DFT results

PdNiTe in Pnma, (010) surface, 9.4 Å film
functional: HSE
calculated energy gap: 0.0 eV

Mo₄Rh₅Zn intermetallic in P4/mmm, (101) surface plane, 8.1 Å slab
functional: HSE
calculated energy gap: 0.0 eV

Tl2ZrF6 in P-3m1, (10-10) surface, 10.5 Å film
functional: r²SCAN
calculated energy gap: 5.7 eV

Ti₅InBi₂ intermetallic in I4/mcm
functional: HSE
calculated energy gap: 0.0 eV

W₅Ag intermetallic, thin film exposing the (010) face, roughly 14 Å in thickness, a {100} face of the cubic parent, outermost tungsten substituted with rhenium
functional: r²SCAN
calculated energy gap: 0.0 eV

Pt₅PdCu₆ intermetallic in P2/m, (001) surface plane, 6.5 Å slab
functional: HSE
calculated energy gap: 0.0 eV

lanthanum palladium phosphide (LaPdP) in P6₃/mmc
functional: HSE
calculated energy gap: 0.0 eV

calcium iridium gallium silicide (Ca₂Ir₂GaSi) in P4mm
functional: HSE
calculated energy gap: 0.0 eV